r2SCAN+rVV10 gives SnSb₂Se₅ (P1) an average volume per atom of 33.2 A^3/atom. DFT-r2SCAN predicts that a configurationally random alloy of Hf₀.₆₂₅Mo₀.₃₇₅O₂ (P2₁/c) has an average volume per atom of 11.2 A^3/atom. r2SCAN+rVV10 gives Ni3P2S8 (P-3m1) an average volume per atom of 20.8 A^3/atom. DFT-r2SCAN gives Ca₂NiNbO₆ (calcium nickel niobium oxide) (P2₁/m) an average volume per atom of 11.3 A^3/atom. r2SCAN+rVV10 predicts that Bi₂Se (bismuth selenide) (P3̄m1) has an average volume per atom of 31.7 A^3/atom. DFT-r2SCAN gives a random alloy of Sc0.233Zr0.767Si (Cmcm) an average volume per atom of 17.7 A^3/atom. r2SCAN+rVV10 predicts that PtIrTe₄ (platinum iridium telluride) (P2/m) has an average volume per atom of 24.7 A^3/atom. DFT-r2SCAN gives a configurationally random alloy of V₀.₅Zr₀.₅N (Fm3̄m) an average volume per atom of 10.8 A^3/atom. DFT-r2SCAN gives a random alloy of Sr2Ru0.733Rh0.267O4 (I4/mmm) an average volume per atom of 13.8 A^3/atom. DFT-r2SCAN gives a configurationally random alloy of Fe₀.₇₅Co₀.₂₅Si (P2₁3) an average volume per atom of 10.8 A^3/atom. DFT-r2SCAN gives Ba₂TmCu₃O₆ (barium thulium copper oxide) (P4/mmm) an average volume per atom of 14.5 A^3/atom. DFT-r2SCAN predicts that a configurationally random alloy of Ba₅NbTa₃O₁₅ (P3̄m1) has an average volume per atom of 14.4 A^3/atom.